Simulation summary

Q: What does r2SCAN+rVV10 give for Ca-doped wurtzite ZnO with Ca on 25% of cation sites ((0001) layer biaxially strained by +1%, one quasi-random Zn36Ca12O48 structure, one polar domain)?
A: The clamped-ion piezoelectric constant e33 is -0.50 C/m², the piezoelectric tensor component e33, internal-displacement contribution is 2.39 C/m² and the clamped-ion elastic constant C33 is 241 GPa.

Task: estimate the r2SCAN+rVV10 result for Sr-doped polar orthorhombic HfO2 (Pca2₁) with Sr on 6.25% of cation sites and charge-compensating vacancies on 3.12% of O sites ((111) film with εxx = εyy = +2% in the film plane, one quasirandom Hf30Sr2O62 supercell, monodomain, index 1 for the long axis, index 3 for the polarization direction relative to fluorite) (remark: the polar phase is strongly distorted).
Answer: clamped-ion piezoelectric constant e33 0.42 C/m², piezoelectric tensor component e33, internal-displacement contribution -1.47 C/m² and clamped-ion elastic constant C33 435 GPa

Task: estimate the r2SCAN+rVV10 result for polar orthorhombic (Pca21) HfO2 with La on 12.5% of the cation sites, Ce on 6.25% of the cation sites and compensating vacancies on 3.12% of the O sites (stress-free, one quasi-random Hf26La4Ce2O62 cell, single domain, axis 1 the long one and 3 along the polarization as counted from fluorite) (remark: the polar phase is strongly distorted).
Answer: clamped-ion piezoelectric constant e33 0.39 C/m², piezoelectric tensor component e33, internal-displacement contribution -1.10 C/m² and clamped-ion elastic constant C33 420 GPa

Q: What does r2SCAN+rVV10 give for Pca2₁ HfO2 with 6.25% Ce on the cation sites ((111) film with εxx = εyy = +2% in the film plane, one quasirandom Hf30Ce2O64 supercell, monodomain, index 1 for the long axis, index 3 for the polarization direction relative to fluorite)?
A: The clamped-ion piezoelectric constant e33 is 0.61 C/m², the piezoelectric tensor component e33, internal-displacement contribution is -2.07 C/m² and the clamped-ion elastic constant C33 is 425 GPa.

Task: estimate the r2SCAN+rVV10 result for wurtzite ZnO with Mg on 66.7% of the cation sites ((0001) film at +1% biaxial strain, one quasi-random Mg32Zn16O48 cell, single domain).
Answer: clamped-ion piezoelectric constant e33 -0.24 C/m², piezoelectric tensor component e33, internal-displacement contribution 2.17 C/m² and clamped-ion elastic constant C33 256 GPa

Q: What does r2SCAN+rVV10 give for charge-compensated Al/Si co-doped polar orthorhombic Hf0.5Zr0.5O2 (Pca2_1) with Al on 6.25% and Si on 3.12% of cation sites and vacancies on 1.56% of O sites (fully relaxed (zero stress), one Zr15Hf14Al2SiO63 SQS realization, single ferroelectric domain, Voigt axes 1 ∥ long lattice vector and 3 ∥ P counted from fluorite) (remark: the polar phase is strongly distorted)?
A: The clamped-ion piezoelectric constant e33 is 0.48 C/m², the piezoelectric tensor component e33, internal-displacement contribution is -2.12 C/m² and the clamped-ion elastic constant C33 is 457 GPa.

Q: What does r2SCAN+rVV10 give for polar orthorhombic (Pca21) HfO2 with Sc on 6.25% of the cation sites and Ta on 6.25% of the cation sites (fully relaxed (zero stress), one Hf28Sc2Ta2O64 SQS realization, single ferroelectric domain, Voigt axes 1 ∥ long lattice vector and 3 ∥ P counted from fluorite)?
A: The clamped-ion piezoelectric constant e33 is 0.63 C/m², the piezoelectric tensor component e33, internal-displacement contribution is -2.01 C/m² and the clamped-ion elastic constant C33 is 455 GPa.

Task: estimate the r2SCAN+rVV10 result for FE o-phase HfO2 (Pca2_1) containing clusters of adjacent substitutional La atoms (12.5% of cations) and compensating O vacancies (3.12% of O sites) (fully relaxed (zero stress), Hf28La4O62 supercell, single ferroelectric domain, Voigt axes 1 ∥ long lattice vector and 3 ∥ P counted from fluorite) (remark: the polar phase is strongly distorted; functionals disagree widely).
Answer: clamped-ion piezoelectric constant e33 0.51 C/m² and piezoelectric tensor component e33, internal-displacement contribution -1.51 C/m²

Task: estimate the r2SCAN+rVV10 result for O-substituted wurtzite AlN (anion-site fraction 6.25%) with compensating cation vacancies (cation-site fraction 2.08%) ((0001) film at -1% biaxial strain, Al47N45O3 cell, single domain).
Answer: clamped-ion piezoelectric constant e33 -0.47 C/m², piezoelectric tensor component e33, internal-displacement contribution 1.77 C/m² and clamped-ion elastic constant C33 482 GPa